First-principles data

According to DFT (PBEsol), BaPbSe2 (space group P4/mmm) has a shear modulus (Hill average) of 22.69 GPa, a Young's modulus (Hill average) of 58.31 GPa, a highest zone-centre vibration of the computed cell of 152.9 cm⁻¹, a Poisson's ratio (Hill average) of 0.285, a longitudinal speed of sound in a polycrystal of 3.398 km/s and a transverse speed of sound in a polycrystal of 1.863 km/s.